DFT results

DFT (r2SCAN) gives Pd3SnO8 (Pmn21) a shear modulus of 94 GPa and a Young's modulus of 244 GPa. r2SCAN+rVV10 gives Ga₂GeTe (Pmc2₁) a shear modulus of 33 GPa and a Young's modulus of 83 GPa. r2SCAN+rVV10 gives hexagonal silver(I) oxide a shear modulus of 26 GPa and a Young's modulus of 73 GPa. r2SCAN+rVV10 gives Ta5W4Sb3 (P42/mmc) a shear modulus of 114 GPa and a Young's modulus of 295 GPa. r2SCAN+U predicts that WInFeLiO₆ (P1) has a shear modulus of 69 GPa and a Young's modulus of 180 GPa. DFT (r2SCAN) predicts that TiCoN₂ (C2/m) has a shear modulus of 137 GPa and a Young's modulus of 346 GPa. DFT (r2SCAN) gives CaRuO4 (Pbcn) a shear modulus of 22 GPa and a Young's modulus of 61 GPa. DFT (r2SCAN) gives In₂Ca₂O₅ (Pnma) a shear modulus of 46 GPa and a Young's modulus of 122 GPa. r2SCAN+rVV10 gives TaHg₂Bi₂O₄F₄ (P2₁/c) a shear modulus of 29 GPa and a Young's modulus of 79 GPa. r2SCAN+U predicts that B-V2O5 (C2/c) has a shear modulus of 65.4 GPa and a Young's modulus of 169 GPa. r2SCAN+rVV10 gives Bi₃TlPt₂ (P-3m1) a shear modulus of 9 GPa and a Young's modulus of 26 GPa. r2SCAN+U predicts that TlVTeO6 (Ima2) has a shear modulus of 59 GPa and a Young's modulus of 146 GPa. DFT (r2SCAN) gives AlZnSbTe (R3m) a shear modulus of 29 GPa and a Young's modulus of 73 GPa. DFT (r2SCAN) gives SrGe₂O₅ (Cmce) a shear modulus of 67 GPa and a Young's modulus of 169 GPa. DFT (r2SCAN) gives Pt₆TiLu₅ (Amm2) a shear modulus of 37 GPa and a Young's modulus of 100 GPa. DFT (r2SCAN) predicts that Ga₆La₄O₁₅ (Ima2) has a shear modulus of 51 GPa and a Young's modulus of 135 GPa.